First-principles data

Ca on In's site in bixbyite In2O3 [Ia-3] (charge +1, spin 1, on the In site with 6 O at a mean 2.18 Å, about Ci symmetry, nucleus: In with 6 O at 2.12 to 2.32 Å, 4.81 Å from the atom with the most spin, mean of 2 alike) was studied in HSE06 (remark: a lower, rearranged state exists; the isotropic part lacks core polarization), where its ¹¹⁵In isotropic hyperfine constant equals -29.8 MHz and its axial component of the ¹¹⁵In hyperfine tensor, (A∥ − a_iso)/2 equals 0.68 MHz.